Computed values

alpha-Al2O3, Ti(Al)–Y(Al) pair / r2SCAN meta-GGA / E_bind ((Ti(Al)-Y(Al))^•• from Ti(Al)^• + Y(Al)^•, isolated defects minus complex) -0.14 eV / E_bind ((Ti(Al)-Y(Al))^• from Ti(Al)^• + Y(Al)^×, isolated defects minus complex) 0.21 eV / E_bind ((Ti(Al)-Y(Al))^× from Ti(Al)^× + Y(Al)^×, isolated defects minus complex) 0.09 eV / E_bind ((Ti(Al)-Y(Al))′ from Ti(Al)′ + Y(Al)^×, isolated defects minus complex) 0.35 eV
monoclinic HfO2, Mg(Hf)–Sr(Hf) pair / PBE0 (remark: the host may rearrange around Mg_Hf–Sr_Hf(-2)) / metastable (2−/3−) CTL above the VBM 2.69 eV
CuCo3P4O16 in Pm, monoclinic / r2SCAN meta-GGA / E_form -1.77 eV atom⁻¹
BeLiSb in P63mc, hexagonal, (10-10)-oriented surface, outermost layer a half-occupied layer of Li, subsurface BeSb, from the bulk band edges / r2SCAN meta-GGA / IP 3.00 eV